DFT results

Formula & Space group & Method & Result \\
\hline
Ti3VO8 & P6_3mc, hexagonal & DFT-PBE & calculated band gap 0.0 eV \\
Cd2SSe & P4/nmm & r2SCAN+rVV10 & atomic volume 21 A^3/atom \\